- tetragonal V-W compound V₄W (I4/m, no. 87): PET-OMat-S (machine-learned potential) frequency of the lowest Γ-point optical mode (negative values denote imaginary frequencies) 157.0 cm^-1
- orthorhombic Ta-Au compound TaAu₅ (Cmmm, no. 65): MACE-MPA-0 (machine-learned potential) (remark: doubtful: it relaxed to a cell whose proportions differ from the given one's by over 8%) frequency of the lowest Γ-point optical mode (negative values denote imaginary frequencies) 34.97 cm^-1
- NbAl8 (I4/mmm): PET-OMat-S (machine-learned potential) frequency of the lowest Γ-point optical mode (negative values denote imaginary frequencies) 60.14 cm^-1
- hexagonal strontium digallide (SrGa₂) (P6/mmm, no. 191), +4.5% strain along the [1-100] axis, no transverse cell relaxation: MACE-MPA-0 (machine-learned potential) frequency of the lowest Γ-point optical mode (negative values denote imaginary frequencies) 79.37 cm^-1
- trigonal beryllium cadmium mercury sulfide (BeCdHgS₃) (P3m1, no. 156): MACE-MPA-0 (machine-learned potential) frequency of the lowest Γ-point optical mode (negative values denote imaginary frequencies) 27.28 cm^-1
- MgTi4Ag2Zn (R-3m): DFT-PBEsol frequency of the lowest Γ-point optical mode (negative values denote imaginary frequencies) 62.62 cm^-1
- MgTl2CdF6 (P4/mmm): GAM frequency of the lowest Γ-point optical mode (negative values denote imaginary frequencies) 24.05 cm^-1, mean high-frequency relative permittivity 2.937, n∞ (orientational average) 1.714, linear birefringence (e-ray index minus o-ray index) -0.006
- Ni3Sn2In (Cmcm): PET-OMat-S (machine-learned potential) frequency of the lowest Γ-point optical mode (negative values denote imaginary frequencies) 87.80 cm^-1
- tetragonal Ni-Cu-Al compound Ni₂CuAl (P4/mmm, no. 123): EAM (force field) (remark: doubtful: it relaxed to a cell whose proportions differ from the given one's by over 8%) frequency of the lowest Γ-point optical mode (negative values denote imaginary frequencies) 155.3 cm^-1
- hexagonal hafnium nickel germanide (HfNi₆Ge₆) (P6/mmm, no. 191): PET-OMat-S (machine-learned potential) frequency of the lowest Γ-point optical mode (negative values denote imaginary frequencies) -67.09 cm^-1
- tetragonal cesium tantalum oxide (Cs₃TaO₄) (I-42m, no. 121): MACE-MPA-0 (machine-learned potential) frequency of the lowest Γ-point optical mode (negative values denote imaginary frequencies) 30.61 cm^-1
- tetragonal silver scandium gallium selenide (Ag₃ScGa₂Se₆) (I-4, no. 82): PET-MAD-S 1.6 (machine-learned potential) frequency of the lowest Γ-point optical mode (negative values denote imaginary frequencies) 21.61 cm^-1
- monoclinic Co-Ag-Pd compound Co₂AgPd (P2₁/m, no. 11): EAM (force field) frequency of the lowest Γ-point optical mode (negative values denote imaginary frequencies) 62.77 cm^-1
- monoclinic Mn-Fe-Co compound MnFe₃Co₂ (Pm, no. 6): MEAM (force field) frequency of the lowest Γ-point optical mode (negative values denote imaginary frequencies) 40.22 cm^-1
- rhombohedral barium magnesium fluoride (BaMgF₂) (R-3m, no. 166): PET-MAD-S 1.6 (machine-learned potential) frequency of the lowest Γ-point optical mode (negative values denote imaginary frequencies) 123.6 cm^-1
- cubic magnesium zinc selenide (MgZn₃Se₄) (P-43m, no. 215): PET-OMAD-S (machine-learned potential) frequency of the lowest Γ-point optical mode (negative values denote imaginary frequencies) 66.88 cm^-1
- orthorhombic rubidium aluminum sulfide (RbAlS₂) (Ama2, no. 40): PET-OMat-S+D3(BJ) (machine-learned potential) frequency of the lowest Γ-point optical mode (negative values denote imaginary frequencies) 30.14 cm^-1
- rhombohedral Sc-Co-Ga compound ScCo₂Ga₄ (R-3m, no. 166): DFT-PBEsol frequency of the lowest Γ-point optical mode (negative values denote imaginary frequencies) 111.6 cm^-1
- tetragonal manganese germanide (Mn₅Ge₃) (I4/mcm, no. 140): SevenNet-l3i5 (machine-learned potential) frequency of the lowest Γ-point optical mode (negative values denote imaginary frequencies) 60.71 cm^-1
- FePt3Ni2 (Cmmm): DFT-PBEsol frequency of the lowest Γ-point optical mode (negative values denote imaginary frequencies) 103.7 cm^-1
- tetragonal Ru-Cu-Al compound RuCu₃Al₄ (P4/mmm, no. 123): DFT-HSE06 frequency of the lowest Γ-point optical mode (negative values denote imaginary frequencies) 79.85 cm^-1
- triclinic C₄H₁₂I₄N₂ (P-1, no. 2), pressurized to 4 GPa: DFT-r2SCAN frequency of the lowest Γ-point optical mode (negative values denote imaginary frequencies) 49.20 cm^-1, mean high-frequency relative permittivity 4.814, n∞ (orientational average) 2.194
- tetragonal V-Ir-Pd compound V₅Ir₄Pd (P4/mmm, no. 123): PET-MAD-S 1.6 (machine-learned potential) frequency of the lowest Γ-point optical mode (negative values denote imaginary frequencies) 47.01 cm^-1
- hcp copper (P6₃/mmc, no. 194), +3% (0001) biaxial strain: DFT-r2SCAN frequency of the lowest Γ-point optical mode (negative values denote imaginary frequencies) 129.8 cm^-1